When the reaction Si3H8(g) → SiH(SiH3)2* + H* (dissociative adsorption) at neighbouring atoms of two dimers in one row (bare Si and bare Si) on otherwise hydrogen-terminated Si(001) 2x1 surface (slab model with a 2.36 nm² lateral cell) is calculated with transition-state theory on r²SCAN+rVV10 (remark: this method missed its lab check on barriers; the saddle may be that of another motion), the log10 of the rate of crossing the barrier in s⁻¹ (from the gas at 1 Torr, per free site, 400 °C) is 3.4, the log10 of the rate of crossing the barrier in s⁻¹ (from the gas at 1 Torr, per free site, 600 °C) is 2.9, the log10 of the rate of crossing the barrier in s⁻¹ (from the gas at 1 Torr, per free site, 800 °C) is 2.5 and the log10 of the rate of crossing the barrier in s⁻¹ (from the gas at 1 Torr, per free site, 1000 °C) is 2.3.

When the etch step (*O)GeF3 + H2O(g) → *OH + GeF3(OH)(g) (H2O breaking the last Ge-O back bond; once the site has reacted with 2 HF; Ge in place of the reacting Si atom; the site also has a dative bond to *OH) on α-cristobalite SiO2(101) with 4.9 single silanols per nm² (1.63 nm² cell) is calculated with transition-state theory on HSE06-D3(BJ)//r²SCAN+rVV10 with a ωB97M-V cluster correction (remark: r2SCAN+rVV10 missed its lab check on barriers; the products lie above the transition state), the log10 of the rate of crossing the barrier in s⁻¹ (from the gas at 1 Torr, per free site, 250 °C) is -1.7, the log10 of the rate of crossing the barrier in s⁻¹ (from the gas at 1 Torr, per free site, 600 °C) is -0.4, the log10 of the rate constant of crossing the barrier in s⁻¹ (from the adsorbed state, 25 °C) is -5.1, the log10 of the rate constant of crossing the barrier in s⁻¹ (from the adsorbed state, 250 °C) is 2.7 and the log10 of the rate constant of crossing the barrier in s⁻¹ (from the adsorbed state, 600 °C) is 6.9.